formula, symmetry, functional, remark, result
rhombohedral MgCN₂(01-12) grown on cubic C(111), -, r2SCAN+rVV10 with HSE06 band edges, -, valence-band edge of MgCN₂ above that of C -0.334 eV; conduction-band edge of MgCN₂ above that of C -0.613 eV
orthorhombic LaRhO₃(100) covered by orthorhombic LaGaO₃(100), -, r2SCAN+rVV10, -, W_sep 3.32 J/m²; minimum interfacial distance 1.99 angstrom; interface dipole potential step ΔV 0.394 eV
interface of β-AlₓIn₁₋ₓGaO₃ (x = 0.5) with β-Al₀.₅In₀.₂₅Ga₁.₂₅O₃ on a (001) β-Ga₂O₃ substrate, -, a dielectric-dependent hybrid+SOC, this method failed a lab check: barrier for holes, valence-band edge of β-Al₀.₅In₀.₅GaO₃ above that of β-Al₀.₅In₀.₂₅Ga₁.₂₅O₃ 0.138 eV
ML WSSe (Se side down) contacted by CoSi₂(110), -, r2SCAN+rVV10, -, work of separation without relaxation 0.508 J/m²; interfacial spacing 3.02 angstrom; work function Φ of the contact 5.04 eV; vacuum level shift on adding the 2D layer 0.000538 eV
"rutile-type CoF₂(101) grown on trigonal CaMg₂Bi₂(0001), fit 2", -, r2SCAN+rVV10 with HSE06 band edges, -, valence-band edge of CoF₂ above that of CaMg₂Bi₂ -3.63 eV; conduction-band edge of CoF₂ above that of CaMg₂Bi₂ 0.771 eV
interface of AlₓGa₁₋ₓAs (x = 0.1875) with AlₓGa₁₋ₓAs (x = 0.6875) on a (001) GaAs substrate, -, HSE06+SOC, -, conduction-band edge of Al₀.₆₈₇₅Ga₀.₃₁₂₅As above that of Al₀.₁₈₇₅Ga₀.₈₁₂₅As 0.131 eV; valence-band edge of Al₀.₁₈₇₅Ga₀.₈₁₂₅As above that of Al₀.₆₈₇₅Ga₀.₃₁₂₅As 0.289 eV; theoretical Eg(Al₀.₁₈₇₅Ga₀.₈₁₂₅As) 1.53 eV; theoretical Eg(Al₀.₆₈₇₅Ga₀.₃₁₂₅As) 1.95 eV
face-centered cubic Pt(100) covered by tetragonal CoPt(001), -, r2SCAN+rVV10, -, W_sep 5.81 J/m²; minimum interfacial distance 2.61 angstrom; work function difference (CoPt minus Pt) -1.46 eV
Ti₈N₅, P-4m2, r2SCAN+rVV10, -, Wad on sapphire(0001) (r²SCAN+rVV10) 2.54 J/m²; wetting ratio Wa/Wc on α-Al₂O₃(0001) from r2SCAN with rVV10 dispersion 0.46
M-GdNbO₄(010) covered by trigonal Ta₂C(0001), -, r2SCAN+rVV10, -, minimum interfacial distance 2.04 angstrom; interface dipole potential step ΔV 1.01 eV
tetragonal LiOH(001) grown on cubic SrTiO₃(100), -, r2SCAN+rVV10 with HSE06 band edges, -, valence-band edge of LiOH above that of SrTiO₃ -1.88 eV; conduction-band edge of LiOH above that of SrTiO₃ 0.968 eV
interface of Ge with Ge₁₋ₓSnₓ (x = 0.09375) on a (001) Si₀.₃₁₂₅Ge₀.₆₈₇₅ substrate, -, HSE06+SOC, -, conduction-band edge of Ge₀.₉₀₆₂₅Sn₀.₀₉₃₇₅ above that of Ge -0.0791 eV; valence-band edge of Ge above that of Ge₀.₉₀₆₂₅Sn₀.₀₉₃₇₅ -0.201 eV; theoretical Eg(Ge) 0.699 eV; theoretical Eg(Ge₀.₉₀₆₂₅Sn₀.₀₉₃₇₅) 0.419 eV
orthorhombic NiGe(001)/stannite-type Ag₂ZnSnS₄(001) contact, -, r2SCAN+rVV10 with HSE06 band edges, this method failed a lab check: a barrier's change between two metals on one substrate, n-type barrier height 0.174 eV; p-type barrier height 1.15 eV
CuAu-type NbIr(110) covered by CsCl-type YAg(100), -, r2SCAN+rVV10, -, W_sep 3.60 J/m²; minimum interfacial distance 2.62 angstrom; work function difference (YAg minus NbIr) -1.11 eV
Y₂Zn₂Te, P-6m2, r²SCAN, -, mass per unit volume 5.94 g/cm³; E_compound − E_competing phases 0 meV/atom; energy of cohesion 3.59 eV atom⁻¹; total DOS at the Fermi energy 0.58 per eV per atom
P3221 SiO2(10-10) on Fdd2 Au2O3(010), -, r2SCAN+rVV10, -, W_sep 2.09 J/m²; minimum interfacial distance 1.67 angstrom; interface dipole potential step ΔV 0.433 eV
ML α-In₂Se₃ (octahedral In down) contacted by 1T-TaSe₂, -, r2SCAN+rVV10, -, work of separation without relaxation 0.276 J/m²; interfacial spacing 3.37 angstrom; work function Φ of the contact 4.83 eV; vacuum level shift on adding the 2D layer -0.856 eV
P63/mmc Mg(10-10) on P63/m Ba4Ta2O9(0001), -, r2SCAN+rVV10, this method failed a lab check: work of separation, W_sep 0.238 J/m²
cubic TiN(100) covered by orthorhombic CrB(010), -, r2SCAN+rVV10, -, W_sep 5.64 J/m²; minimum interfacial distance 1.95 angstrom; work function difference (CrB minus TiN) 1.25 eV
rhombohedral CuInO₂(11-20) grown on trirutile-type Bi₂MgO₆(110), -, r2SCAN+rVV10 with HSE06 band edges, -, valence-band edge of CuInO₂ above that of Bi₂MgO₆ 0.771 eV; conduction-band edge of CuInO₂ above that of Bi₂MgO₆ 1.39 eV
"cubic RbH(110) grown on cubic InP(110), fit 2", -, r2SCAN+rVV10 with HSE06 band edges, -, valence-band edge of RbH above that of InP -1.58 eV; conduction-band edge of RbH above that of InP 0.944 eV
vertical MgI₂/CdI₂ heterostructure of monolayers, -, r2SCAN+rVV10, -, E_bind 8.89 meV Å⁻²; interlayer spacing 3.84 angstrom; potential step due to the interface dipole -0.0202 eV
"Im-3m Na(110) on Pm-3m ScRh3(110), fit 4", -, r2SCAN+rVV10, -, W_sep 1.70 J/m²; minimum interfacial distance 2.83 angstrom; work function difference (Na minus ScRh₃) -1.49 eV
R3c Ag3AsS3(11-20) on P63/mmc InSe(0001), -, r2SCAN+rVV10 with HSE06 band edges, -, valence-band edge of Ag₃AsS₃ above that of InSe 0.813 eV; conduction-band edge of Ag₃AsS₃ above that of InSe 1.47 eV
Fm-3m Rb2O(111) on P63/mmc MoTe2(0001), -, r2SCAN+rVV10 with HSE06 band edges, -, valence-band edge of Rb₂O above that of MoTe₂ 0.275 eV; conduction-band edge of Rb₂O above that of MoTe₂ 1.81 eV
monoclinic MoTe₂(001)/zircon-type CaCrO₄(100) contact, -, r2SCAN+rVV10 with HSE06 band edges, this method failed a lab check: a barrier's change between two metals on one substrate, n-type barrier height 0.321 eV; p-type barrier height 3.24 eV
ZrSi contact to Ge(111), -, r2SCAN with HSE06 band edges, -, n-type barrier height 0.495 eV; p-type barrier height 0.157 eV
tetragonal AgYTe₂(100) covered by monoclinic ZrO₂(111), -, r2SCAN+rVV10, -, W_sep 0.672 J/m²; minimum interfacial distance 2.14 angstrom; interface dipole potential step ΔV -1.29 eV
I41/a CaWO4(001) on Fm-3m BaTe(100), -, r2SCAN+rVV10, -, W_sep 0.665 J/m²; minimum interfacial distance 2.88 angstrom; interface dipole potential step ΔV 0.202 eV
tetragonal RuIn₃(101) covered by body-centered cubic Na(110), -, r2SCAN+rVV10, -, minimum interfacial distance 3.04 angstrom; interface dipole potential step ΔV -1.44 eV
t-HfO₂(101) covered by cubic Laves phase NdMg₂(111), -, r2SCAN+rVV10, -, minimum interfacial distance 2.04 angstrom; interface dipole potential step ΔV -0.378 eV
CaO2, I4/mmm, G0W0 from r2SCAN, -, theoretical Eg^dir (G0W0+SOC) 6.57 eV; theoretical minimum direct gap minus fundamental gap from G0W0 with spin-orbit coupling 0.15 eV
"Pm-3m TiRe(100) on P-6m2 WC(10-10), fit 3", -, r2SCAN+rVV10, -, W_sep 6.23 J/m²; minimum interfacial distance 1.99 angstrom; work function difference (TiRe minus WC) -0.882 eV